Relaxed structures from a DFT study of the etch step (*N)2SiF2 + HCl(g) + NH3(g) → (*N)SiClF2 + *NH + NH3(g) (HCl breaking the Si-N back bond, with NH3 as the proton's relay; once the site has reacted with 1 HF; the site also has a dative bond to *NH2) on β-Si3N4(0001) with 6.0 NH2 and 6.0 NH per nm²

They can include metastable forms, forms that only their symmetry keeps from distorting, and reference structures, such as a clean host or a free molecule. Many lattices were held, and may come from another functional. Learned potentials proposed many of the starting structures, and made any amorphous part.

A slab (1 Cl, 2 F, 48 H, 69 N and 45 Si atoms), relaxed in r2SCAN+rVV10 with the first 60 atoms held:
165
Lattice="13.1581 0 0 -6.5791 11.3953 0 0 0 25" pbc="T T F"
H 10.907 0.976 6
H 6.859 1.361 6
H 1.971 1.461 6
H 4.328 4.775 6
H 0.28 5.159 6
H 8.55 5.26 6
H -2.251 8.573 6
H 6.859 8.958 6
H 1.971 9.058 6
H 4.546 1.866 6.36
H -0.657 2.727 6.36
H 9.269 3.005 6.359
H -2.033 5.664 6.36
H 5.922 6.525 6.36
H 2.689 6.803 6.359
H 4.546 9.463 6.36
H -0.657 10.323 6.36
H -3.89 10.602 6.359
N 8.772 0 7.197
Si 10.487 0.212 7.197
Si 7.731 1.379 7.197
Si 1.52 2.207 7.197
N -0.203 2.392 7.197
N 4.609 2.426 7.197
N 8.752 2.779 7.197
N 2.193 3.798 7.197
Si 3.908 4.011 7.197
Si 1.152 5.177 7.197
Si 8.099 6.006 7.197
N -1.97 6.225 7.197
N 6.376 6.191 7.197
N 2.173 6.577 7.197
N -4.386 7.597 7.197
Si -2.672 7.809 7.197
Si 7.731 8.975 7.197
Si 1.52 9.804 7.197
N -0.203 9.989 7.197
N 4.609 10.023 7.197
N -4.406 10.375 7.197
N 4.386 0 8.649
N 10.985 1.02 8.649
N 1.97 1.372 8.649
N 6.783 1.406 8.649
Si 5.059 1.591 8.649
Si -1.152 2.42 8.649
Si 9.251 3.586 8.649
N -2.193 3.799 8.649
N 4.406 4.818 8.649
N 0.203 5.205 8.649
N 8.549 5.171 8.649
Si -1.52 5.389 8.649
Si 5.427 6.218 8.649
Si 2.672 7.384 8.649
N 4.386 7.597 8.649
N -2.173 8.617 8.649
N 1.97 8.969 8.649
N 6.782 9.003 8.649
Si 5.059 9.188 8.649
Si -1.152 10.017 8.649
Si -3.908 11.183 8.649
Si 10.492 0.191 10.096
Si 7.74 1.376 10.098
Si 1.518 2.199 10.128
N -0.215 2.399 10.089
N 4.621 2.415 10.096
N 8.766 2.781 10.095
N 2.196 3.793 10.116
Si 3.912 3.999 10.098
Si 1.166 5.179 10.095
Si 8.086 6.013 10.097
N -1.955 6.216 10.094
N 6.363 6.19 10.09
N 2.174 6.59 10.094
N -4.383 7.6 10.125
Si -2.664 7.803 10.103
Si 7.741 8.992 10.101
Si 1.499 9.799 10.103
N -0.224 9.992 10.099
N 4.623 10.009 10.097
N -4.406 10.402 10.103
N 2.198 11.387 10.123
N 6.804 1.387 11.548
Si -1.195 2.41 11.492
Si 9.242 3.605 11.544
N 4.395 4.819 11.537
N 8.54 5.177 11.547
Si -1.494 5.394 11.55
Si 5.413 6.207 11.547
N 6.79 8.983 11.546
N 10.994 0.995 11.56
N 1.914 1.393 11.606
Si 5.086 1.593 11.557
N -2.192 3.804 11.641
N 0.222 5.178 11.551
Si 2.663 7.397 11.558
N 4.381 7.595 11.647
N -2.173 8.604 11.556
N 1.947 8.969 11.555
Si 5.078 9.174 11.556
Si -1.178 10.017 11.561
Si -3.938 11.217 11.581
N 4.372 0.014 11.663
N 4.672 2.517 12.931
N 8.744 2.721 12.917
N 6.417 6.191 12.929
N -2.01 6.259 12.927
N 2.162 6.528 12.943
N -0.165 10.007 12.94
N 4.58 10.04 12.943
N -4.457 10.298 12.926
Si 10.466 0.197 13.022
Si 7.721 1.356 13.019
N -0.2 2.398 12.967
Si 3.92 4.046 13.012
Si 1.167 5.15 13.01
Si 8.108 5.996 13.01
Si -2.686 7.831 13.021
Si 7.709 8.926 13.015
Si 1.528 9.796 13.021
N 2.213 3.785 13.141
Si 1.611 2.183 13.197
N 8.774 7.573 13.175
N 2.187 11.389 13.156
H -0.386 3.283 13.486
H -0.74 1.735 13.614
H -2.368 5.62 13.633
H 2.92 6.474 13.629
H 6.076 6.863 13.619
H 4.175 9.401 13.629
H -0.523 10.65 13.646
H 4.399 1.896 13.684
H -3.808 10.395 13.7
H 9.2 3.054 13.757
F 2.618 1.185 14.012
N 11.141 0.977 14.411
N 0.116 5.009 14.367
N 4.294 4.959 14.423
N 8.622 5.148 14.444
N -2.248 8.703 14.438
N 6.715 8.796 14.422
N 2.106 8.988 14.427
N 6.778 1.311 14.458
H 5.265 5.173 14.594
H -0.508 5.778 14.567
H 1.81 8.04 14.608
H -1.272 8.89 14.614
H 6.158 2.073 14.69
H 8.037 4.37 14.725
H 6.105 9.564 14.665
H 10.636 1.704 14.899
F 0.967 2.36 14.977
H 11.695 0.429 15.078
H 0.527 4.611 15.202
H 8.736 5.773 15.233
H 7.213 8.469 15.239
H 7.238 0.935 15.276
H 3.841 4.608 15.263
H -2.743 8.455 15.283
H 2.146 9.543 15.271
H -5.686 11.297 15.638
H 1.917 2.669 15.96
N -6.452 11.338 16.307
H 0.252 0.832 16.783
Cl 2.759 3.05 16.982
H 6.876 10.611 16.995

A slab (1 Cl, 2 F, 48 H, 69 N and 45 Si atoms), relaxed in r2SCAN+rVV10 with the first 60 atoms held:
165
Lattice="13.1581 0 0 -6.5791 11.3953 0 0 0 25" pbc="T T F"
H 10.907 0.976 6
H 6.859 1.361 6
H 1.971 1.461 6
H 4.328 4.775 6
H 0.28 5.159 6
H 8.55 5.26 6
H -2.251 8.573 6
H 6.859 8.958 6
H 1.971 9.058 6
H 4.546 1.866 6.36
H -0.657 2.727 6.36
H 9.269 3.005 6.359
H -2.033 5.664 6.36
H 5.922 6.525 6.36
H 2.689 6.803 6.359
H 4.546 9.463 6.36
H -0.657 10.323 6.36
H -3.89 10.602 6.359
N 8.772 0 7.197
Si 10.487 0.212 7.197
Si 7.731 1.379 7.197
Si 1.52 2.207 7.197
N -0.203 2.392 7.197
N 4.609 2.426 7.197
N 8.752 2.779 7.197
N 2.193 3.798 7.197
Si 3.908 4.011 7.197
Si 1.152 5.177 7.197
Si 8.099 6.006 7.197
N -1.97 6.225 7.197
N 6.376 6.191 7.197
N 2.173 6.577 7.197
N -4.386 7.597 7.197
Si -2.672 7.809 7.197
Si 7.731 8.975 7.197
Si 1.52 9.804 7.197
N -0.203 9.989 7.197
N 4.609 10.023 7.197
N -4.406 10.375 7.197
N 4.386 0 8.649
N 10.985 1.02 8.649
N 1.97 1.372 8.649
N 6.783 1.406 8.649
Si 5.059 1.591 8.649
Si -1.152 2.42 8.649
Si 9.251 3.586 8.649
N -2.193 3.799 8.649
N 4.406 4.818 8.649
N 0.203 5.205 8.649
N 8.549 5.171 8.649
Si -1.52 5.389 8.649
Si 5.427 6.218 8.649
Si 2.672 7.384 8.649
N 4.386 7.597 8.649
N -2.173 8.617 8.649
N 1.97 8.969 8.649
N 6.782 9.003 8.649
Si 5.059 9.188 8.649
Si -1.152 10.017 8.649
Si -3.908 11.183 8.649
Si 10.493 0.19 10.093
Si 7.746 1.371 10.092
Si 1.514 2.194 10.139
N -0.216 2.399 10.085
N 4.625 2.421 10.094
N 8.763 2.782 10.094
N 2.196 3.787 10.124
Si 3.91 4.003 10.097
Si 1.166 5.174 10.095
Si 8.085 6.015 10.097
N -1.95 6.221 10.093
N 6.361 6.192 10.093
N 2.174 6.587 10.093
N -4.383 7.601 10.12
Si -2.664 7.806 10.106
Si 7.741 8.992 10.102
Si 1.498 9.797 10.102
N -0.225 9.989 10.099
N 4.625 10.009 10.098
N -4.402 10.401 10.107
N 2.201 11.382 10.115
N 6.815 1.368 11.538
Si 5.105 1.602 11.547
Si -1.203 2.42 11.484
Si 9.235 3.61 11.543
N 4.376 4.837 11.535
N 8.534 5.183 11.549
Si -1.492 5.393 11.545
Si 5.41 6.212 11.549
N 6.791 8.987 11.549
N 10.988 1.001 11.551
N 1.908 1.383 11.624
N -2.201 3.811 11.625
N 0.225 5.162 11.554
Si 2.661 7.392 11.557
N -2.179 8.607 11.561
N 1.943 8.963 11.554
Si 5.079 9.181 11.56
Si -1.179 10.016 11.562
Si -3.926 11.219 11.58
N 4.382 0.024 11.66
N 4.379 7.601 11.654
N -0.21 2.423 12.941
N 4.764 2.57 12.911
N 8.737 2.727 12.916
N 6.412 6.19 12.938
N -1.994 6.26 12.92
N 2.16 6.512 12.939
N -0.168 10.008 12.944
N 4.583 10.053 12.946
N -4.459 10.313 12.933
Si 10.46 0.207 13.012
Si 7.726 1.357 13.011
Si 3.924 4.045 13.007
Si 1.175 5.125 13.01
Si 8.108 6.007 13.012
Si -2.683 7.821 13.038
Si 7.709 8.937 13.02
Si 1.526 9.795 13.014
N 2.183 11.385 13.141
Si 1.616 2.14 13.241
N 2.221 3.756 13.177
N 8.771 7.585 13.156
H -0.395 3.303 13.461
H -0.734 1.76 13.588
H 2.911 6.486 13.631
H 6.072 6.865 13.626
H 4.185 9.415 13.637
H -0.517 10.662 13.643
H 4.559 1.954 13.687
H -2.3 5.63 13.657
H 9.109 3.133 13.766
H -3.899 10.506 13.752
F 2.862 1.211 13.933
N 11.104 1.008 14.399
N 0.139 4.989 14.385
N 4.294 4.951 14.431
N 8.625 5.167 14.45
N 6.735 8.831 14.442
N 2.103 8.981 14.42
N 6.794 1.309 14.464
N -2.183 8.499 14.527
H 5.258 5.176 14.628
H -0.471 5.76 14.621
H 1.776 8.042 14.599
H -1.24 8.856 14.581
H 6.241 2.108 14.735
H 6.139 9.61 14.688
H 10.567 1.748 14.831
H 7.992 4.462 14.807
F 1.026 2.016 14.851
H 11.544 0.433 15.125
H -2.808 9.068 15.079
H 0.557 4.562 15.201
H 8.872 5.805 15.198
H 7.261 0.895 15.259
H 3.793 4.661 15.261
H 7.253 8.514 15.252
H 2.123 9.537 15.265
H 2.894 0.586 15.489
H 0.251 0.7 16.218
Cl -3.384 11.253 16.54
N 6.23 11.39 16.646
H 6.851 10.63 16.904
H 12.475 0.392 17.519

A slab (1 Cl, 2 F, 45 H, 68 N and 45 Si atoms), relaxed in r2SCAN+rVV10 with the first 60 atoms held:
161
Lattice="13.1581 0 0 -6.5791 11.3953 0 0 0 25" pbc="T T F"
H 10.907 0.976 6
H 6.859 1.361 6
H 1.971 1.461 6
H 4.328 4.775 6
H 0.28 5.159 6
H 8.55 5.26 6
H -2.251 8.573 6
H 6.859 8.958 6
H 1.971 9.058 6
H 4.546 1.866 6.36
H -0.657 2.727 6.36
H 9.269 3.005 6.359
H -2.033 5.664 6.36
H 5.922 6.525 6.36
H 2.689 6.803 6.359
H 4.546 9.463 6.36
H -0.657 10.323 6.36
H -3.89 10.602 6.359
N 8.772 0 7.197
Si 10.487 0.212 7.197
Si 7.731 1.379 7.197
Si 1.52 2.207 7.197
N -0.203 2.392 7.197
N 4.609 2.426 7.197
N 8.752 2.779 7.197
N 2.193 3.798 7.197
Si 3.908 4.011 7.197
Si 1.152 5.177 7.197
Si 8.099 6.006 7.197
N -1.97 6.225 7.197
N 6.376 6.191 7.197
N 2.173 6.577 7.197
N -4.386 7.597 7.197
Si -2.672 7.809 7.197
Si 7.731 8.975 7.197
Si 1.52 9.804 7.197
N -0.203 9.989 7.197
N 4.609 10.023 7.197
N -4.406 10.375 7.197
N 4.386 0 8.649
N 10.985 1.02 8.649
N 1.97 1.372 8.649
N 6.783 1.406 8.649
Si 5.059 1.591 8.649
Si -1.152 2.42 8.649
Si 9.251 3.586 8.649
N -2.193 3.799 8.649
N 4.406 4.818 8.649
N 0.203 5.205 8.649
N 8.549 5.171 8.649
Si -1.52 5.389 8.649
Si 5.427 6.218 8.649
Si 2.672 7.384 8.649
N 4.386 7.597 8.649
N -2.173 8.617 8.649
N 1.97 8.969 8.649
N 6.782 9.003 8.649
Si 5.059 9.188 8.649
Si -1.152 10.017 8.649
Si -3.908 11.183 8.649
N 8.791 0.008 10.143
Si 10.515 0.209 10.12
Si 7.743 1.389 10.098
Si 1.511 2.202 10.102
N -0.217 2.396 10.128
N 4.625 2.426 10.083
N 8.773 2.784 10.094
Si 3.907 4.004 10.108
Si 1.157 5.187 10.107
Si 8.073 5.996 10.102
N -1.967 6.217 10.078
N 6.345 6.16 10.104
N 2.179 6.588 10.088
N 8.763 7.583 10.115
Si -2.678 7.8 10.095
Si 7.735 8.971 10.096
Si 1.514 9.811 10.1
N -0.21 9.991 10.09
N 4.626 10.017 10.099
N -4.393 10.363 10.086
N 2.187 3.792 10.152
N 1.997 1.328 11.488
N 6.795 1.429 11.546
Si 5.076 1.591 11.534
N 8.526 5.165 11.548
Si -1.518 5.408 11.536
Si 2.684 7.407 11.537
N -2.187 8.608 11.539
N 1.956 8.972 11.547
N 6.793 8.991 11.541
Si -1.163 9.993 11.55
Si -3.884 11.154 11.54
N 11.04 1 11.612
Si -1.149 2.431 11.589
Si 9.244 3.604 11.55
N -2.189 3.807 11.643
N 4.341 4.802 11.584
N 0.206 5.221 11.558
Si 5.397 6.181 11.57
N 4.396 7.596 11.635
Si 5.086 9.178 11.555
N -2.17 11.394 11.634
H 2.475 1.979 12.107
N 4.487 2.459 12.878
N 8.746 2.717 12.924
N 6.41 6.173 12.944
N -2.067 6.275 12.88
N 2.215 6.531 12.91
N -0.166 9.985 12.936
N 4.565 10.037 12.944
N -4.378 10.278 12.912
Si 10.441 0.188 13.043
Si 7.709 1.361 13.01
Si 1.113 5.251 13.042
Si 8.11 5.997 13.014
Si -2.717 7.844 13.018
Si 7.712 8.948 13.012
Si 1.526 9.785 13.014
Si 3.803 4.02 13.061
N 8.746 7.588 13.137
N 2.159 11.385 13.146
N -0.322 2.614 13.253
N 2.067 3.828 13.344
H -0.586 3.585 13.507
H 4.249 1.831 13.637
H -2.394 5.65 13.615
H 2.952 6.499 13.615
H 6.081 6.854 13.632
H 4.168 9.39 13.627
H -0.518 10.647 13.626
H 9.376 2.874 13.701
H -1.016 2.09 13.835
H -4.229 10.782 13.778
Si 1.344 2.549 14.317
N 6.709 1.32 14.413
N 4.321 4.895 14.449
N 8.68 5.182 14.429
N 0.043 5.401 14.369
H -0.59 6.187 14.387
N 6.715 8.832 14.412
N 2.105 8.975 14.421
N 10.857 1.014 14.509
N -2.187 8.488 14.517
H -1.225 8.802 14.541
H 6.081 2.088 14.603
H 5.307 5.094 14.55
H 1.787 8.034 14.604
H 6.086 9.6 14.597
H 8.214 4.331 14.711
F 2.814 2.041 14.882
Cl 0.704 0.538 14.966
H 11.653 0.679 15.042
H -2.774 9.182 14.961
H 10.083 1.214 15.126
H 8.829 5.792 15.223
H 7.231 8.592 15.249
H 7.121 0.957 15.261
H 3.9 4.596 15.319
H 0.363 5.127 15.285
H 2.125 9.532 15.265
F 0.765 3.235 15.654

A slab (1 Cl, 2 F, 45 H, 68 N and 45 Si atoms), relaxed in r2SCAN+rVV10 with the first 60 atoms held:
161
Lattice="13.1581 0 0 -6.5791 11.3953 0 0 0 25" pbc="T T F"
H 10.907 0.976 6
H 6.859 1.361 6
H 1.971 1.461 6
H 4.328 4.775 6
H 0.28 5.159 6
H 8.55 5.26 6
H -2.251 8.573 6
H 6.859 8.958 6
H 1.971 9.058 6
H 4.546 1.866 6.36
H -0.657 2.727 6.36
H 9.269 3.005 6.359
H -2.033 5.664 6.36
H 5.922 6.525 6.36
H 2.689 6.803 6.359
H 4.546 9.463 6.36
H -0.657 10.323 6.36
H -3.89 10.602 6.359
N 8.772 0 7.197
Si 10.487 0.212 7.197
Si 7.731 1.379 7.197
Si 1.52 2.207 7.197
N -0.203 2.392 7.197
N 4.609 2.426 7.197
N 8.752 2.779 7.197
N 2.193 3.798 7.197
Si 3.908 4.011 7.197
Si 1.152 5.177 7.197
Si 8.099 6.006 7.197
N -1.97 6.225 7.197
N 6.376 6.191 7.197
N 2.173 6.577 7.197
N -4.386 7.597 7.197
Si -2.672 7.809 7.197
Si 7.731 8.975 7.197
Si 1.52 9.804 7.197
N -0.203 9.989 7.197
N 4.609 10.023 7.197
N -4.406 10.375 7.197
N 4.386 0 8.649
N 10.985 1.02 8.649
N 1.97 1.372 8.649
N 6.783 1.406 8.649
Si 5.059 1.591 8.649
Si -1.152 2.42 8.649
Si 9.251 3.586 8.649
N -2.193 3.799 8.649
N 4.406 4.818 8.649
N 0.203 5.205 8.649
N 8.549 5.171 8.649
Si -1.52 5.389 8.649
Si 5.427 6.218 8.649
Si 2.672 7.384 8.649
N 4.386 7.597 8.649
N -2.173 8.617 8.649
N 1.97 8.969 8.649
N 6.782 9.003 8.649
Si 5.059 9.188 8.649
Si -1.152 10.017 8.649
Si -3.908 11.183 8.649
N 8.769 0.002 10.127
Si 10.489 0.199 10.098
Si 7.739 1.394 10.1
Si 1.499 2.213 10.094
N -0.224 2.403 10.089
N 4.631 2.424 10.087
N 8.76 2.796 10.096
Si 3.916 4 10.117
Si 1.158 5.191 10.12
Si 8.084 6.003 10.101
N -1.938 6.214 10.1
N 6.356 6.178 10.094
N 2.18 6.593 10.094
N 8.775 7.589 10.13
Si -2.661 7.795 10.103
Si 7.744 8.984 10.101
Si 1.507 9.807 10.098
N -0.216 9.984 10.092
N 4.62 10.014 10.091
N -4.38 10.369 10.091
N 2.194 3.803 10.18
N 10.979 1.001 11.55
N 2 1.333 11.452
Si 5.073 1.579 11.535
Si -1.173 2.407 11.545
Si 2.685 7.414 11.538
N 6.794 1.426 11.553
Si 9.247 3.607 11.557
N -2.19 3.803 11.646
N 4.394 4.805 11.59
N 0.239 5.213 11.608
N 8.537 5.181 11.555
Si -1.496 5.383 11.565
Si 5.416 6.216 11.555
N 4.399 7.612 11.631
N -2.162 8.6 11.556
N 1.958 8.977 11.551
N 6.809 9.037 11.559
Si 5.091 9.198 11.553
Si -1.149 9.998 11.557
Si -3.892 11.178 11.552
N -2.173 11.383 11.654
H 2.159 1.946 12.245
N -0.196 2.438 12.925
N 4.509 2.449 12.888
N 8.752 2.73 12.939
N -2.059 6.244 12.929
N 6.445 6.266 12.908
N 2.24 6.514 12.914
N -0.146 10.002 12.939
N 4.571 10.061 12.933
Si 10.473 0.232 13.02
Si 7.719 1.368 13.016
Si 8.129 6.041 13.005
Si -2.679 7.841 13.023
Si 7.729 9 13.034
Si 1.547 9.805 13.017
N -4.423 10.383 12.971
Si 3.975 4.049 13.099
Si 1.152 5.213 13.091
N 8.766 0.004 13.179
H 0.347 1.623 13.173
N -4.38 7.631 13.182
H 4.256 1.811 13.634
H 9.51 2.678 13.622
N 2.269 3.924 13.615
H -2.54 5.615 13.578
H 3 6.514 13.591
H 6.102 6.939 13.596
H 4.177 9.425 13.627
H -0.499 10.672 13.623
H -0.579 2.913 13.728
H -3.707 10.385 13.696
H -0.719 5.875 14.297
N 6.706 1.308 14.415
N 8.675 5.202 14.413
N -2.215 8.721 14.432
N 6.717 8.894 14.433
N 2.114 8.968 14.419
N 10.868 1.105 14.461
H 8.384 4.243 14.541
N 4.625 4.864 14.454
H 5.601 5.11 14.497
N 0.124 5.332 14.463
H 6.091 2.089 14.601
H 1.786 8.021 14.558
H -1.232 8.905 14.575
H 6.069 9.655 14.584
H 11.824 1.286 14.725
Si 1.969 3.29 15.151
H 10.334 0.807 15.267
H 7.175 1.016 15.262
H 4.147 4.928 15.338
H 0.564 5.627 15.326
H 8.634 5.728 15.275
H -2.666 8.421 15.286
H 7.225 8.685 15.284
H 2.062 9.501 15.277
F 0.565 2.645 15.504
Cl 3.229 1.77 15.73
F 2.186 4.39 16.293

A slab (1 Cl, 2 F, 45 H, 68 N and 45 Si atoms), relaxed in r2SCAN+rVV10 with the first 60 atoms held:
161
Lattice="13.1581 0 0 -6.5791 11.3953 0 0 0 25" pbc="T T F"
H 10.907 0.976 6
H 6.859 1.361 6
H 1.971 1.461 6
H 4.328 4.775 6
H 0.28 5.159 6
H 8.55 5.26 6
H -2.251 8.573 6
H 6.859 8.958 6
H 1.971 9.058 6
H 4.546 1.866 6.36
H -0.657 2.727 6.36
H 9.269 3.005 6.359
H -2.033 5.664 6.36
H 5.922 6.525 6.36
H 2.689 6.803 6.359
H 4.546 9.463 6.36
H -0.657 10.323 6.36
H -3.89 10.602 6.359
N 8.772 0 7.197
Si 10.487 0.212 7.197
Si 7.731 1.379 7.197
Si 1.52 2.207 7.197
N -0.203 2.392 7.197
N 4.609 2.426 7.197
N 8.752 2.779 7.197
N 2.193 3.798 7.197
Si 3.908 4.011 7.197
Si 1.152 5.177 7.197
Si 8.099 6.006 7.197
N -1.97 6.225 7.197
N 6.376 6.191 7.197
N 2.173 6.577 7.197
N -4.386 7.597 7.197
Si -2.672 7.809 7.197
Si 7.731 8.975 7.197
Si 1.52 9.804 7.197
N -0.203 9.989 7.197
N 4.609 10.023 7.197
N -4.406 10.375 7.197
N 4.386 0 8.649
N 10.985 1.02 8.649
N 1.97 1.372 8.649
N 6.783 1.406 8.649
Si 5.059 1.591 8.649
Si -1.152 2.42 8.649
Si 9.251 3.586 8.649
N -2.193 3.799 8.649
N 4.406 4.818 8.649
N 0.203 5.205 8.649
N 8.549 5.171 8.649
Si -1.52 5.389 8.649
Si 5.427 6.218 8.649
Si 2.672 7.384 8.649
N 4.386 7.597 8.649
N -2.173 8.617 8.649
N 1.97 8.969 8.649
N 6.782 9.003 8.649
Si 5.059 9.188 8.649
Si -1.152 10.017 8.649
Si -3.908 11.183 8.649
N 8.775 -0.001 10.112
Si 10.491 0.202 10.103
Si 7.739 1.385 10.095
Si 1.507 2.214 10.091
N -0.215 2.398 10.088
N 4.632 2.424 10.088
N 8.758 2.791 10.098
Si 3.921 4.001 10.114
Si 1.156 5.187 10.117
Si 8.091 6.008 10.101
N -1.946 6.221 10.1
N 6.358 6.18 10.101
N 2.179 6.591 10.103
N 8.771 7.596 10.116
Si -2.666 7.804 10.097
Si 7.738 8.985 10.099
Si 1.511 9.809 10.096
N -0.212 9.983 10.088
N 4.615 10.009 10.096
N -4.397 10.379 10.093
N 2.2 3.804 10.18
N 2.013 1.349 11.459
N 6.791 1.382 11.537
Si 5.083 1.562 11.525
Si -1.174 2.419 11.535
N -2.19 8.632 11.535
N 1.962 8.982 11.55
Si -1.15 10 11.55
N 10.976 1.013 11.555
Si 9.252 3.603 11.556
N -2.191 3.805 11.607
N 4.402 4.806 11.589
N 0.233 5.183 11.593
N 8.572 5.199 11.555
Si -1.509 5.387 11.563
Si 5.429 6.215 11.571
Si 2.661 7.409 11.56
N 6.797 9.028 11.554
Si 5.078 9.195 11.562
Si -3.895 11.18 11.551
N -2.178 11.379 11.648
N 4.386 7.598 11.676
H 2.296 1.973 12.209
N 4.533 2.424 12.884
N -0.188 2.508 12.935
N 8.728 2.749 12.935
N 6.466 6.244 12.935
N -2.034 6.269 12.928
N 2.136 6.538 12.95
N -0.15 9.988 12.939
N 4.582 10.073 12.941
Si 10.468 0.238 13.035
Si 7.718 1.383 13.007
H 0.462 1.733 13.027
Si 8.165 6.058 13.002
Si -2.668 7.85 13.004
Si 7.726 9.005 13.02
Si 1.547 9.824 13.007
N -4.444 10.401 12.973
N 8.761 0.022 13.124
Si 4.017 4.023 13.086
Si 1.138 5.151 13.072
N -4.368 7.654 13.126
N 2.321 3.939 13.599
H 6.141 6.946 13.605
H 4.193 9.443 13.642
H -0.506 10.653 13.626
H 4.344 1.809 13.667
H -0.793 2.502 13.746
H 8.69 3.391 13.737
H -1.415 6.036 13.715
H 2.853 6.609 13.666
H -3.728 10.396 13.699
N 6.735 1.331 14.426
H 5.727 4.891 14.37
N 8.58 5.158 14.44
N -2.214 8.705 14.429
N 6.728 8.861 14.428
N 2.134 9.023 14.425
N 10.938 0.902 14.548
N 4.757 4.63 14.51
N 0.084 5.309 14.451
H -1.237 8.905 14.589
H 6.072 9.61 14.602
H 6.149 2.123 14.655
H 1.721 8.138 14.677
H -0.362 4.482 14.821
H 9.51 5.357 14.787
H 11.895 0.884 14.868
H 10.43 1.688 14.927
H 4.302 5.352 15.053
H 7.226 1.007 15.25
Si 2.132 3.3 15.15
H 7.916 5.24 15.2
H 0.428 5.878 15.213
H 2.244 9.624 15.231
H -2.686 8.411 15.273
H 7.252 8.645 15.267
F 3.14 2.101 15.415
F 0.727 2.631 15.491
Cl 2.387 4.589 16.737

A slab (1 Cl, 2 F, 48 H, 69 N and 45 Si atoms), relaxed in r2SCAN+rVV10 with the first 60 atoms held:
165
Lattice="13.1581 0 0 -6.5791 11.3953 0 0 0 25" pbc="T T F"
H 10.907 0.976 6
H 6.859 1.361 6
H 1.971 1.461 6
H 4.328 4.775 6
H 0.28 5.159 6
H 8.55 5.26 6
H -2.251 8.573 6
H 6.859 8.958 6
H 1.971 9.058 6
H 4.546 1.866 6.36
H -0.657 2.727 6.36
H 9.269 3.005 6.359
H -2.033 5.664 6.36
H 5.922 6.525 6.36
H 2.689 6.803 6.359
H 4.546 9.463 6.36
H -0.657 10.323 6.36
H -3.89 10.602 6.359
N 8.772 0 7.197
Si 10.487 0.212 7.197
Si 7.731 1.379 7.197
Si 1.52 2.207 7.197
N -0.203 2.392 7.197
N 4.609 2.426 7.197
N 8.752 2.779 7.197
N 2.193 3.798 7.197
Si 3.908 4.011 7.197
Si 1.152 5.177 7.197
Si 8.099 6.006 7.197
N -1.97 6.225 7.197
N 6.376 6.191 7.197
N 2.173 6.577 7.197
N -4.386 7.597 7.197
Si -2.672 7.809 7.197
Si 7.731 8.975 7.197
Si 1.52 9.804 7.197
N -0.203 9.989 7.197
N 4.609 10.023 7.197
N -4.406 10.375 7.197
N 4.386 0 8.649
N 10.985 1.02 8.649
N 1.97 1.372 8.649
N 6.783 1.406 8.649
Si 5.059 1.591 8.649
Si -1.152 2.42 8.649
Si 9.251 3.586 8.649
N -2.193 3.799 8.649
N 4.406 4.818 8.649
N 0.203 5.205 8.649
N 8.549 5.171 8.649
Si -1.52 5.389 8.649
Si 5.427 6.218 8.649
Si 2.672 7.384 8.649
N 4.386 7.597 8.649
N -2.173 8.617 8.649
N 1.97 8.969 8.649
N 6.782 9.003 8.649
Si 5.059 9.188 8.649
Si -1.152 10.017 8.649
Si -3.908 11.183 8.649
Si 10.494 0.191 10.093
Si 7.746 1.373 10.093
Si 1.513 2.188 10.143
N -0.217 2.397 10.086
N 4.626 2.421 10.093
N 8.766 2.782 10.097
N 2.193 3.783 10.128
Si 3.908 4 10.098
Si 1.162 5.171 10.098
Si 8.087 6.015 10.101
N -1.951 6.219 10.096
N 6.36 6.192 10.095
N 2.171 6.584 10.092
N -4.386 7.603 10.119
Si -2.665 7.804 10.104
Si 7.74 8.997 10.101
Si 1.5 9.797 10.101
N -0.22 9.993 10.094
N 4.618 10.007 10.095
N -4.401 10.402 10.1
N 2.202 11.383 10.118
N 6.817 1.374 11.541
Si 5.106 1.602 11.546
Si -1.201 2.425 11.487
Si 9.235 3.613 11.547
N 4.373 4.83 11.538
Si 5.407 6.206 11.547
N -2.168 8.607 11.55
N 4.386 0.024 11.648
N 10.995 0.998 11.557
N 1.904 1.372 11.627
N -2.201 3.813 11.628
N 0.224 5.161 11.559
N 8.532 5.183 11.556
Si -1.494 5.398 11.556
Si 2.654 7.384 11.557
N 1.94 8.96 11.555
N 6.782 9.012 11.55
Si 5.068 9.174 11.552
Si -1.175 10.019 11.554
Si -3.921 11.215 11.576
N 4.374 7.594 11.653
N -0.204 2.422 12.938
N 4.76 2.558 12.915
N 8.75 2.725 12.925
N 6.415 6.19 12.929
N -1.996 6.263 12.938
N 2.163 6.499 12.94
N -0.173 10.007 12.939
N 4.538 10.023 12.945
N -4.412 10.294 12.924
Si 10.45 0.198 13.003
Si 7.722 1.364 13.017
Si 3.924 4.035 13.011
Si 1.175 5.11 13.017
Si 8.114 6.009 13.027
Si -2.677 7.838 13.024
Si 7.725 8.937 13.004
Si 1.513 9.797 13.01
N -4.381 7.586 13.127
N 2.177 11.386 13.146
N 2.223 3.742 13.192
Si 1.633 2.114 13.259
H -0.386 3.297 13.469
H -0.702 1.748 13.577
H -2.37 5.635 13.647
H 2.92 6.469 13.626
H 4.003 9.393 13.553
H -3.649 10.241 13.6
H 4.515 1.934 13.674
H 6.017 6.758 13.67
H -0.542 10.632 13.653
H 9.104 3.144 13.776
F 2.868 1.196 13.953
N 11.124 0.958 14.411
N 4.308 4.942 14.435
N 0.136 4.971 14.385
N -2.281 8.728 14.436
N 2.106 8.976 14.411
H 5.814 9.217 14.433
N 6.79 1.317 14.468
N 8.627 5.212 14.477
N 6.797 8.989 14.468
H -0.513 5.713 14.601
H 1.785 8.03 14.564
H -1.302 8.874 14.637
H 6.225 2.116 14.717
H 5.28 5.088 14.666
F 0.998 1.95 14.844
H 8.028 4.471 14.822
H 10.624 1.694 14.89
H 11.542 0.329 15.083
H 0.541 4.553 15.212
H 8.779 5.883 15.236
H 7.063 8.334 15.204
H 7.276 0.944 15.273
H 3.778 4.666 15.252
H -2.793 8.409 15.266
H 2.072 9.517 15.266
H -5.537 10.329 15.346
H -4.221 11.391 15.408
N -4.822 10.791 15.981
H -4.352 9.954 16.418
H -5.278 11.363 16.685
Cl -4.345 7.897 16.853
